Simulation summary

r²SCAN+U predicts that PuY3Rb4O8 (R-3m) has a per-atom electron population of the occupied Rb(4p) states of 5.9, an occupied Rb 4p band center relative to the valence band maximum of -12.67 eV, a per-atom electron population of the occupied Y(4d) states of 1.2, an occupied Y 4d band center relative to the valence band maximum of -4.19 eV, a per-atom electron population of the occupied Pu(6d) states of 1.2 and an occupied Pu 6d band center relative to the valence band maximum of -4.33 eV.

r²SCAN gives FeGeOS (Pca21) a per-atom electron population of the occupied O(2p) states of 5.0, an occupied O 2p band center relative to the valence band maximum of -5.24 eV, a per-atom electron population of the occupied S(3p) states of 4.9 and an occupied S 3p band center relative to the valence band maximum of -4.06 eV.

r²SCAN gives RuAg3O3F3 (R3) a per-atom electron population of the occupied F(2p) states of 5.6 and an occupied F 2p band center relative to the Fermi level of -4.72 eV.

r²SCAN predicts that Al4Ni2HfLa (Amm2) has a per-atom electron population of the occupied Ni(3d) states of 8.9, an occupied Ni 3d band center relative to the Fermi level of -2.31 eV, a per-atom electron population of the occupied Al(3p) states of 2.3 and an occupied Al 3p band center relative to the Fermi level of -3.12 eV.

r²SCAN predicts that IrFe3 (R-3m) has a per-atom electron population of the occupied Fe(3d) states of 6.7, an occupied Fe 3d band center relative to the Fermi level of -2.86 eV, a per-atom electron population of the occupied Ir(5d) states of 8.1 and an occupied Ir 5d band center relative to the Fermi level of -3.59 eV.

r²SCAN predicts that SnPd4Sb (Pnma) has a per-atom electron population of the occupied Sb(5s) states of 1.6, an occupied Sb 5s band center relative to the Fermi level of -10.35 eV, a per-atom electron population of the occupied Sb(5p) states of 3.3 and an occupied Sb 5p band center relative to the Fermi level of -4.69 eV.

r²SCAN predicts that RuAlSr2O6 (R-3m) has a per-atom electron population of the occupied Al(3p) states of 0.6, an occupied Al 3p band center relative to the valence band maximum of -4.57 eV, a per-atom electron population of the occupied Ru(4d) states of 5.6, an occupied Ru 4d band center relative to the valence band maximum of -4.33 eV, a per-atom electron population of the occupied O(2p) states of 5.1 and an occupied O 2p band center relative to the valence band maximum of -2.93 eV.

r²SCAN gives SnGaCu2La (P4/nmm) a per-atom electron population of the occupied Sn(5p) states of 3.1 and an occupied Sn 5p band center relative to the Fermi level of -2.59 eV.

r²SCAN predicts that SnZnCuHf (Pmmm) has a per-atom electron population of the occupied Hf(5d) states of 3.6, an occupied Hf 5d band center relative to the Fermi level of -2.38 eV, a per-atom electron population of the occupied Cu(3d) states of 9.7, an occupied Cu 3d band center relative to the Fermi level of -3.09 eV, a per-atom electron population of the occupied Zn(3d) states of 9.9 and an occupied Zn 3d band center relative to the Fermi level of -7.59 eV.

r²SCAN+U gives NaPuH2F6 (P21/c) a per-atom electron population of the occupied F(2p) states of 5.6 and an occupied F 2p band center relative to the valence band maximum of -5.46 eV.

r²SCAN+rVV10 predicts that La6P2NS3 (C2/m) has a per-atom electron population of the occupied La(5d) states of 1.8, an occupied La 5d band center relative to the Fermi level of -2.88 eV, a per-atom electron population of the occupied La(4f) states of 0.2, an occupied La 4f band center relative to the Fermi level of -2.47 eV, a per-atom electron population of the occupied P(3p) states of 3.7 and an occupied P 3p band center relative to the Fermi level of -2.51 eV.

r²SCAN gives Ti4TaFe5 (P4/mmm) a per-atom electron population of the occupied Ti(3d) states of 2.9, an occupied Ti 3d band center relative to the Fermi level of -2.32 eV, a per-atom electron population of the occupied Ta(5d) states of 4.1, an occupied Ta 5d band center relative to the Fermi level of -2.98 eV, a per-atom electron population of the occupied Fe(3d) states of 7.0 and an occupied Fe 3d band center relative to the Fermi level of -2.01 eV.

r²SCAN+U predicts that NpSrLi2F8 (C2) has a per-atom electron population of the occupied Np(6d) states of 1.1, an occupied Np 6d band center relative to the valence band maximum of -4.32 eV, a per-atom electron population of the occupied Np(5f) states of 3.5, an occupied Np 5f band center relative to the valence band maximum of -0.81 eV, a per-atom electron population of the occupied F(2p) states of 5.6 and an occupied F 2p band center relative to the valence band maximum of -3.25 eV.

r²SCAN gives Sn3Ni12Sc (P4/mmm) a per-atom electron population of the occupied Sc(3d) states of 2.1, an occupied Sc 3d band center relative to the Fermi level of -2.50 eV, a per-atom electron population of the occupied Ni(3d) states of 8.9, an occupied Ni 3d band center relative to the Fermi level of -1.79 eV, a per-atom electron population of the occupied Sn(5s) states of 1.5 and an occupied Sn 5s band center relative to the Fermi level of -8.55 eV.

r²SCAN+rVV10 gives C16H6F10N2 (P-1) a per-atom electron population of the occupied F(2p) states of 5.2 and an occupied F 2p band center relative to the valence band maximum of -6.57 eV.

r²SCAN+rVV10 gives C15H13ClO5 (P-1) a per-atom electron population of the occupied Cl(3p) states of 5.0 and an occupied Cl 3p band center relative to the valence band maximum of -3.96 eV.

r²SCAN+U predicts that Mn(VO)2(PO4)2·4H2O (I4/m) has a per-atom electron population of the occupied Mn(3d) states of 5.1, an occupied Mn 3d band center relative to the valence band maximum of -2.14 eV, a per-atom electron population of the occupied V(3d) states of 3.0, an occupied V 3d band center relative to the valence band maximum of -3.44 eV, a per-atom electron population of the occupied H(1s) states of 0.4 and an occupied H 1s band center relative to the valence band maximum of -8.06 eV.

r²SCAN+rVV10 gives C16H16N2OS (P-1) a per-atom electron population of the occupied C(2p) states of 2.8, an occupied C 2p band center relative to the valence band maximum of -4.89 eV, a per-atom electron population of the occupied H(1s) states of 0.7, an occupied H 1s band center relative to the valence band maximum of -5.65 eV, a per-atom electron population of the occupied O(2p) states of 4.6 and an occupied O 2p band center relative to the valence band maximum of -3.89 eV.

r²SCAN predicts that NbHoBa2O6 (Fm-3m) has a per-atom electron population of the occupied Ba(5p) states of 5.9, an occupied Ba 5p band center relative to the valence band maximum of -10.77 eV, a per-atom electron population of the occupied Ho(5d) states of 1.4, an occupied Ho 5d band center relative to the valence band maximum of -2.40 eV, a per-atom electron population of the occupied Nb(4d) states of 2.6 and an occupied Nb 4d band center relative to the valence band maximum of -3.21 eV.

r²SCAN predicts that SnInLa4O (Cmcm) has a per-atom electron population of the occupied O(2p) states of 4.7 and an occupied O 2p band center relative to the Fermi level of -5.28 eV.

r²SCAN+rVV10 predicts that TlRbTe5 (Cm) has a per-atom electron population of the occupied Rb(4p) states of 6.0, an occupied Rb 4p band center relative to the valence band maximum of -11.42 eV, a per-atom electron population of the occupied Tl(6s) states of 1.9, an occupied Tl 6s band center relative to the valence band maximum of -5.40 eV, a per-atom electron population of the occupied Tl(6p) states of 1.1 and a per-atom electron population of the occupied Te(5s) states of 1.9.

r²SCAN gives NiPd2Ge4 (R-3m) a per-atom electron population of the occupied Ge(4p) states of 2.6 and an occupied Ge 4p band center relative to the Fermi level of -3.87 eV.

r²SCAN predicts that Al2GaPtBa2 (P4mm) has a per-atom electron population of the occupied Ba(5p) states of 5.9, an occupied Ba 5p band center relative to the Fermi level of -14.02 eV, a per-atom electron population of the occupied Pt(5d) states of 9.2, an occupied Pt 5d band center relative to the Fermi level of -3.54 eV, a per-atom electron population of the occupied Ga(4s) states of 1.3 and an occupied Ga 4s band center relative to the Fermi level of -5.83 eV.

r²SCAN predicts that Al6AgLa (P4/mmm) has a per-atom electron population of the occupied La(5d) states of 2.2, an occupied La 5d band center relative to the Fermi level of -2.67 eV, a per-atom electron population of the occupied La(4f) states of 0.2, an occupied La 4f band center relative to the Fermi level of -1.35 eV, a per-atom electron population of the occupied Ag(4d) states of 9.7 and an occupied Ag 4d band center relative to the Fermi level of -6.64 eV.